We ran RPBE ΔSCF on r2SCAN+rVV10 geometries on a surface Ru atom (bonded to 9 Ru, and to O of the adsorbate; level with the adsorbate-free surface's top heavy atom; one of 3 alike) beside the adsorbed product of the step H2O → OH* + H* (H2O dissociates at a bond to H) on adsorbate-free Ru(0001) (coverage = 0.99/nm2) (remark: the product may have lower forms) and found that its Ru 3d5/2 XPS peak position on a Fermi-referenced binding-energy scale calibrated with one measured line is 279.79 eV and its ΔBE(Ru 3d5/2) vs. the substrate peak is -0.20 eV.